{"formula": "tetragonal Bi₂Fe(101) surface", "sg": "I4/mcm", "case": "film 6.5 angstroms in thickness", "xc": "HSE12", "remark": "doubtful: the result may have an error that comes from the set-up or the analysis", "largest local magnetic moment (spin contribution) [μ_B]": 3.312}
{"formula": "tetragonal Ba₂FeO₆Sr(100) surface", "sg": "I4/m", "case": "film 8.8 angstroms in thickness", "xc": "HSE", "largest local magnetic moment (spin contribution) [μ_B]": 2.821}
{"formula": "Rb2NaNiF6", "sg": "Fm-3m", "case": "(110) surface, 5.9 Å film", "xc": "GGA-PBEsol", "largest local magnetic moment (spin contribution) [μ_B]": 0.773}
{"formula": "trigonal LaMnO₆Sb(112̄0) surface", "sg": "P312", "case": "film 5.1 angstroms in thickness", "xc": "GGA-PBEsol", "largest local magnetic moment (spin contribution) [μ_B]": 2.250}
{"formula": "CuTa2O6", "sg": "Immm", "xc": "LDA+U", "largest local magnetic moment (spin contribution) [μ_B]": 0.630}
{"formula": "HfMoO4", "sg": "I41/amd", "case": "(110) surface, 3.5 Å film", "xc": "N12", "largest local magnetic moment (spin contribution) [μ_B]": 1.602}
{"formula": "tetragonal AgBr₆Cs₂Cu", "sg": "I4/mmm", "case": "substitutional barium on the cesium site (Ba(Cs)), dopant: Ba, 12.5%", "xc": "r²SCAN", "largest local magnetic moment (spin contribution) [μ_B]": 0.169}
{"formula": "AuCoF₆", "case": "two-dimensional crystal", "xc": "vdW-DF-cx", "largest local magnetic moment (spin contribution) [μ_B]": 2.929}